At the r²SCAN+rVV10//rev-vdW-DF2 level, the reaction Ru(dmpd)2(g) + 8 O3(g) → Ru(s) + 10 CO2(g) + 4 CO(g) + 11 H2(g) (dmpd: 2,4-dimethylpentadienyl) (remark: this method missed its lab check, putting depositions too far uphill) shows an electronic reaction energy ΔEr of -54.15 eV, a ΔG at 200 °C with each gas at 1 bar of -66.18 eV, a ΔG at 300 °C with each gas at 1 bar of -68.30 eV and a ΔG at 400 °C with each gas at 1 bar of -70.42 eV.

At the rev-vdW-DF2 level, BH2 adsorbed on Rh(111) precovered with 1.9 acac per nm² (1.57 nm² cell, acac: acetylacetonate) (remark: this method missed its lab check on clean surfaces) shows an E_f (vs. BH3(g), H2(g)) of -2.23 eV.

According to BEEF-vdW on rescaled rev-vdW-DF2 geometries, outward diffusion of Cl at the Cu(111) surface (2.0 Cl atoms/nm², from its most stable site 2.15 to 4.3 Å deep to that on the surface) (remark: not checked against measurements; a whole plane shifted sideways, so it may depend on the slab's size; metastable, as a structure with a displaced host atom lies lower; the saddle leads to a state with a displaced host atom; not the effective barrier, as the route passes a lower minimum that would trap the atom) has a saddle-point energy relative to the initial site, ZPE not included of 0.02 eV.

According to r²SCAN, Bi substituting for Si at the 90° Shockley partial in silicon (Si) [Fd-3m] (Burgers vector 1/6⟨112⟩, line along ⟨110⟩, glide plane (111), core structure: glide set, with the single-period reconstruction, one defect per 15.4 Å of line) has a shortest interatomic distance to Bi at the core in charge state +1 of 2.64 angstrom, a Löwdin atomic charge of Bi at the dislocation core (defect charge state +1) of 0.29 e, a distance from the dislocation core center to the most stable site, q = +1 of 3.5 angstrom and a ΔV/V (Voronoi) of its most favorable site in the clean core (q = +1) of 6.3 %.

At the LDA on r²SCAN+rVV10 geometries level, a short-circuited W(110)/Hf0.5Zr0.5O2(001)/W(110) capacitor with a polar Pca2_1 film (8 cation planes thick, ordered alloy, epitaxially strained bcc W, ideally abrupt interfaces, single polar domain, polarization with cubic fluorite as zero, directed toward the top, extra H atom between bottom-counted cation planes 6 and 7, one per 79 Å², neutral) (remark: not checked against measurements) shows a formation energy of the added H, relative to H2 at 0 K, uncorrected of 0.55 eV.

At the r²SCAN molecular dynamics level, one impact of a neutral 25 eV Xe atom on O/Mo(110) (2×1), θ = 0.5 ML, threefold-hollow adsorption (perpendicular incidence, aimed 0.1 Å off the highest Mo atom, path 1.77 Å from O (1.1 Å above the top) and 1.78 Å from O (1.1 Å above the top), substrate at 0 K, depths from the host's highest atom, positive downward, negative above) (remark: one trajectory, not a mean) shows an E_kin,proj(t = 1.3 fs) of 25.03 eV, an E_kin,proj(t = 11.6 fs) of 24.99 eV, an E_kin,proj(t = 22.3 fs) of 24.51 eV, an E_kin,proj(t = 33.3 fs) of 22.49 eV, an E_kin,proj(t = 45.2 fs) of 14.98 eV and an E_kin,proj(t = 51 fs) of 8.07 eV.

At the HSE06-D3(BJ)//r²SCAN+rVV10 level, the reaction O-H* + SnBr4 → O-SnBr3* + HBr (first ligand exchange) on OH-covered bixbyite In2O3(111), bridging OH site density 3.4 per nm² (slab model with a 1.78 nm² lateral cell) (remark: not checked against measurements) shows an E_ads before reaction (negative = bound) of -2.06 eV, a net reaction energy including product desorption, from separated reactants to separated products of -0.29 eV, a ΔE_rxn from the separated reactants to the separated products, at the most favourable site found of -0.64 eV, an energy of the adsorbed products relative to the separated reactants, before desorption of -0.82 eV and an energy cost of desorbing the gaseous product from the surface of 0.53 eV.

According to HSE06 on r²SCAN geometries, an O atom (bonded to 4 In; 3.32 Å from the defect) at interstitial H (charge +1; as a hydroxyl; nearest metals Zn at 2.5 Å, In at 2.6 Å, In at 2.7 Å, In at 2.9 Å and In at 3.1 Å) in amorphous In-Zn oxide (In:Zn = 5:1) (remark: such values missed their lab check; a learned potential made the glass) has an electric quadrupole coupling constant C_Q of the O-17 nucleus of -2.19 MHz.

At the optB86b-vdW level, a bilayer of ZrSSe (Se-Zr-S from the bottom) on ZrSSe (S-Zr-Se from the bottom) in AbC AcB stacking (anion positions in capital letters, lowest atomic plane first) (remark: not checked against measurements) shows a Δφ (electrostatic potential in vacuum, above minus below) of 92.8 mV, a wavenumber of the rigid-layer shear mode of 15.8 1/cm, a layer-breathing phonon frequency with the layers treated as rigid of 35.2 1/cm and a mean on-site electrostatic potential of the top layer with respect to that of the bottom layer of 78.9 mV.

At the HSE level, Nb on Zr's site next to a vacancy of O in monoclinic ZrO2 [P21/c] (charge 0, spin 1/2, on the O site with 4 Zr at a mean 2.21 Å, about C1 symmetry, nucleus: Nb with 6 O at 2.04 to 2.26 Å, part of the defect and with the most spin) (remark: transition-metal guests' couplings missed their lab check; much of the isotropic part may be the PAW potential's error; the PAW potential put a test molecule's isotropic part far off; the orbital term is left out, and may be large) shows an A_iso(⁹³Nb) of -170 MHz.

At the GGA-PBEsol level, Co substituting for Al at the coincidence interface of Al-terminated θ-CuAl2(001) with Ti(0001) (interfacial solute density of one atom per 1.08 nm², 3:15 surface cells in coincidence at 15°, titanium layer strained by 0.1% and -3.6%) (remark: not checked against measurements; an idealized interface, with no sites tried inside the Ti; the partner has distorted; may depend strongly on the coverage; the interface was relaxed in a higher electronic state) shows a segregation energy at the most stable site, relative to a substitutional site in bulk CuAl2 (negative = favorable segregation) of -0.99 eV.

According to r²SCAN, Ge interstitial in a-TaB2 (initial guess: largest voids, structure relaxed, mean across sites) (remark: this method missed its lab check; a learned potential made the glass; other atoms move most in some hops; single hops understate the barrier to diffusion) has a single-hop diffusion barrier, easiest hop of 2.44 eV and an E_sol at the TS of the minimum-barrier hop (vs. bulk Ge) of 4.39 eV.

At the RPBE//r²SCAN+rVV10 level, the etch step SOCl2(g) → Cl (on 1 Ga) + SOCl (on 1 Ga and 1 N) (SOCl2 breaking its S-Cl bond) on bare GaN(10-10) (0.99 nm² cell) (remark: not checked against measurements; a lower product lies off this path) shows an E(product) − E(separated reactants) of -2.30 eV.

At the optB88-vdW on rev-vdW-DF2 geometries level, an ordered monolayer of C6H6O (R-OH → RO* + H*, R = phenyl, H* on a surface anion) on clean rutile GeO2(110) slab (2.8 molecules/nm², 1 per cell) (remark: this kind of calculation missed its lab check; sensitive to the slab's thickness; such changes were mostly too negative) shows a coating-induced work function change Δφ from the vacuum level shift under flat-band conditions of -1.17 eV.

According to PBE0-D4//rev-vdW-DF2, solid Ce(C13H28N3)3 (C13H28N3 has SMILES CC(C)N=C([N-]C(C)C)N(C(C)C)C(C)C) (molecular crystal, SG P21/c, 4 f.u./primitive cell) (remark: the same calculation in rev-vdW-DF2 missed its lab check on differences between like compounds) has an energy of sublimation in the static-lattice approximation of 143.0 kJ/mol, a molar enthalpy of sublimation at T = 298 K, taken as the electronic sublimation energy minus 2RT of 138.0 kJ/mol and a change in D4 dispersion energy on sublimation (static, gas minus crystal) of 186.2 kJ/mol.

At the RPBE//r²SCAN+rVV10 level, the reaction HCl(g) → Cl(surface) + 1/2 H2(g) on W(110) with 3.5 × 10¹⁴ Cl atoms/cm² adsorbed onto its 0.5 ML (2×1) phase of threefold-hollow O (periodic surface cell, 1.13 nm² in area) (remark: r2SCAN+rVV10 missed its lab check) shows a mean ΔE_rxn from zero up to this coverage of -0.90 eV.

At the harmonic transition-state theory on RPBE//rev-vdW-DF2 level, the reaction CH2NH2* → CH2NH* + H* on Si-terminated Mo5Si3(110) shows a lg(k_fwd/s⁻¹) at 200 °C of 1.3, a lg(k_fwd/s⁻¹) at 300 °C of 3.2, a lg(k_fwd/s⁻¹) at 400 °C of 4.5 and a common logarithm of the rate constant of the back reaction in s⁻¹ per site, at 300 °C and unit coverages of -1.6.

According to RPBE on rescaled r²SCAN geometries, an extra F atom in amorphous WN (in one cell, at the highest saddle of the easiest endless path, with nearby atoms W 1.99, W 2.13, W 2.14, N 2.26, N 2.27 Å away, without zero-point energy) (remark: not checked against measurements; a cell of the glass isn't fully settled; the settled glass's own saddles weren't calculated, which makes the barrier unsure; for H in metallic glasses such barriers are mostly above the measured ones; a learned potential made the glass) has an Ea,perm (per atom, vs. F2 gas) of 0.29 eV.

At the optB88-vdW on rev-vdW-DF2 geometries level, an ordered monolayer of the carboxylic acid C5H10O2 (R-COOH → RCOO* + H*, R = butyl, H* on a surface anion) on clean α-Al2O3(1-102) surface (2.74 molecules/nm², 2 per cell) (remark: not checked against measurements) shows a reaction energy per molecule relative to the uncoated surface and gas-phase molecules (negative = favorable) of -3.46 eV.

At the HSE06 ΔSCF on r²SCAN+rVV10 geometries level, a surface O atom (bonded to 3 Zn; 2.7 Å below the adsorbate-free surface's top heavy atom) beside intact adsorbed SiMe2(NMe2)2 on fluorinated wurtzite ZnO(10-10) with 11.9 F per nm² (adsorption density 0.75 nm⁻²) (remark: its lab check passed, but had no case like this; the surface is metastable, as it has a lower form; a bond of the surface opens) shows an EB(O 1s) (adsorbate-free surface E_vac = 0, calibrated to one experimental line) of 536.54 eV and an EB(O 1s) − EB(substrate O 1s) of -0.71 eV.

According to DD-RSH-CAM, a platinum-for-indium substitution (Pt_In) in ordered In0.25Al0.75P [P-43m] (chemically ordered alloy) has a free-to-bound emission linewidth at room temperature (hole capture in charge state -1) of 0.31 eV.

According to harmonic transition-state theory on r²SCAN+rVV10//rev-vdW-DF2, the reaction Ir(MeCp)(cod)* + O* → Ir(cod)* + cyclo[C(CH3)(O)CHCHCHCH]* on Ir(211) (cod: 1,5-cyclooctadiene) (remark: the same calculation in rev-vdW-DF2 missed its lab check on barriers; an adsorbate's ring lies on the surface, and has nearly left its metal; the saddle is only one stage's, and another may be higher; a much lower path may exist; DFT didn't follow the whole path) has a log10 of the forward rate coefficient in s⁻¹ per surface site at 200 °C, for unit coverages of the reactants of -18.8, a log10 of the forward rate coefficient in s⁻¹ per surface site at 300 °C, for unit coverages of the reactants of -13.3 and a log10 of the forward rate coefficient in s⁻¹ per surface site at 400 °C, for unit coverages of the reactants of -9.4.

According to ωB97M-V/SMD//B3LYP-D4, the second transition state in the aqueous cleavage of the Si-O bond of Si(OH)3-OC(O)CH3 (a cluster model of deposited SiO2) by HF with H3O⁺ (3 further explicit waters, etchant at 1 mol/L, its parts already together, associative path; at this point: Si-O breaks) has a Si–O(leaving group) Wiberg bond index of 0.25, a net atomic charge of the silicon centre from intrinsic atomic orbitals of 1.95 e and an IAO charge on the leaving O of -0.57 e.

According to LDA on r²SCAN+rVV10 geometries, a free-standing (10-10) film of 4 cation layers cut from hexagonal (P-3m1) La2O3 (indexed on a 3.9 × 3.9 × 6.1 Å cell, 2×1 cell, with 5 H2O taken up on each face per 48 Å² cell) (remark: the same calculation in r2SCAN+rVV10 missed its lab check; the bare film is only metastable) has a ΔE_ads per H2O vs. the bare slab (exothermic if negative) of -1.778 eV.